Calculated properties

With r²SCAN+rVV10, we obtain for the polar Pca2₁ phase of ZrO2 with 9.38 cat.% Mg and compensating vacancies on 4.69% of O sites (stress-free, one quasi-random Zr29Mg3O61 cell, single domain, axis 1 the long one and 3 along the polarization as counted from fluorite) (remark: not checked against measurements; a more distorted form of the stress-free polar phase is lower) a piezoelectric constant d31 of 3.2 pm/V, a piezoelectric constant d32 of -3.4 pm/V, a piezoelectric constant d15 of 3.3 pm/V and a piezoelectric constant d24 of 16.3 pm/V.
Calculations on wurtzite GaN with Sb on 4.17% of the cation sites (stress-free, one quasi-random Ga46Sb2N48 cell, single domain) with r2SCAN (remark: the same calculation in r2SCAN+rVV10 missed its lab check) yield a piezoelectric constant d31 of -0.9 pm/V and a piezoelectric constant d15 of -2.5 pm/V.
With LDA, we obtain for the polar Pca2₁ phase of Hf0.5Zr0.5O2 with 12.5 cat.% Ga and 12.5 cat.% Nb (stress-free, one quasi-random Hf12Zr12Ga4Nb4O64 cell, single domain, axis 1 the long one and 3 along the polarization as counted from fluorite) (remark: not checked against measurements; uncertain, as one strain is very soft) a piezoelectric constant d31 of -6.0 pm/V, a piezoelectric constant d32 of -2.7 pm/V, a piezoelectric constant d15 of -5.2 pm/V and a piezoelectric constant d24 of 13.6 pm/V.
Calculations on gadolinium- and gallium-doped Pca2_1 ZrO2 with the two dopants on 6.25% and 6.25% of the cation sites respectively and 3.12% of the O sites vacant for charge compensation (stress-free, one quasi-random Zr28Gd2Ga2O62 cell, single domain, axis 1 the long one and 3 along the polarization as counted from fluorite) with r2SCAN (remark: not checked against measurements; uncertain, as one strain is very soft) yield a piezoelectric constant d31 of 71.9 pm/V, a piezoelectric constant d32 of -60.0 pm/V, a piezoelectric constant d15 of -4.1 pm/V and a piezoelectric constant d24 of 16.1 pm/V.
Calculations on the polar Pca2₁ phase of ZrO2 with 18.8 cat.% Yb and compensating vacancies on 4.69% of O sites (stress-free, one quasi-random Zr26Yb6O61 cell, single domain, axis 1 the long one and 3 along the polarization as counted from fluorite) with r²SCAN+rVV10 (remark: not checked against measurements; the polar phase is strongly distorted) yield a piezoelectric constant d31 of 2.6 pm/V, a piezoelectric constant d32 of -2.8 pm/V, a piezoelectric constant d15 of 3.3 pm/V and a piezoelectric constant d24 of 8.2 pm/V.
With r²SCAN+rVV10, we obtain for lanthanum- and titanium-doped Pca2_1 HfO2 with the two dopants on 12.5% and 6.25% of the cation sites respectively and 3.12% of the O sites vacant for charge compensation (stress-free, one quasi-random Hf26La4Ti2O62 cell, single domain, axis 1 the long one and 3 along the polarization as counted from fluorite) (remark: not checked against measurements; the polar phase is strongly distorted; uncertain, as one strain is very soft) a piezoelectric constant d31 of -2.5 pm/V, a piezoelectric constant d32 of 0.4 pm/V, a piezoelectric constant d15 of -8.3 pm/V and a piezoelectric constant d24 of 4.7 pm/V.
With PBEsol, we obtain for w-GaN:Sb with Sb at 25% of cation sites (stress-free, one quasi-random Ga36Sb12N48 cell, single domain) (remark: the same calculation in r2SCAN+rVV10 missed its lab check; the gap is narrow, which makes responses unsure) a piezoelectric constant d31 of 2.1 pm/V and a piezoelectric constant d15 of -3.2 pm/V.
Calculations on wurtzite Al0.67Sc0.33N co-doped with Zn (8.33% of cation sites) and Ti (8.33% of cation sites) (stress-free, one quasi-random Al24Sc16Ti4Zn4N48 cell, single domain) with LDA (remark: the same calculation in r2SCAN+rVV10 missed its lab check; uncertain, as one strain is very soft) yield a piezoelectric constant d31 of -55.6 pm/V and a piezoelectric constant d15 of -1.9 pm/V.
Calculations on polar o-Hf0.5Zr0.5O2 with 9.38% of the cations replaced by Si (stress-free, one quasi-random Zr15Hf14Si3O64 cell, single domain, axis 1 the long one and 3 along the polarization as counted from fluorite) with r²SCAN+rVV10 (remark: not checked against measurements; uncertain, as one strain is very soft) yield a piezoelectric constant d31 of -5.8 pm/V, a piezoelectric constant d32 of -3.0 pm/V, a piezoelectric constant d15 of -9.8 pm/V and a piezoelectric constant d24 of 17.9 pm/V.
Calculations on lanthanum- and yttrium-doped Pca2_1 ZrO2 with the two dopants on 6.25% and 6.25% of the cation sites respectively and 3.12% of the O sites vacant for charge compensation (stress-free, one quasi-random Zr28La2Y2O62 cell, single domain, axis 1 the long one and 3 along the polarization as counted from fluorite) with HSE06 (remark: not checked against measurements; the polar phase is strongly distorted) yield a piezoelectric constant d31 of 3.4 pm/V, a piezoelectric constant d32 of -3.6 pm/V, a piezoelectric constant d15 of 1.2 pm/V and a piezoelectric constant d24 of 15.1 pm/V.
Calculations on polar orthorhombic (Pca21) ZrO2 with Yb on 12.5% of the cation sites and compensating vacancies on 3.12% of the O sites (stress-free, one quasi-random Zr28Yb4O62 cell, single domain, axis 1 the long one and 3 along the polarization as counted from fluorite) with HSE06 (remark: not checked against measurements; the polar phase is strongly distorted; uncertain, as one strain is very soft) yield a piezoelectric constant d31 of 0.2 pm/V, a piezoelectric constant d32 of -3.3 pm/V, a piezoelectric constant d15 of -2.0 pm/V and a piezoelectric constant d24 of 17.9 pm/V.
With r2SCAN, we obtain for the polar Pca2₁ phase of HfO2 with 12.5 cat.% Ga and 12.5 cat.% Nb (stress-free, one quasi-random Hf24Ga4Nb4O64 cell, single domain, axis 1 the long one and 3 along the polarization as counted from fluorite) (remark: not checked against measurements; uncertain, as one strain is very soft) a piezoelectric constant d31 of -51.5 pm/V, a piezoelectric constant d32 of -3.0 pm/V, a piezoelectric constant d15 of -20.7 pm/V and a piezoelectric constant d24 of 4.4 pm/V.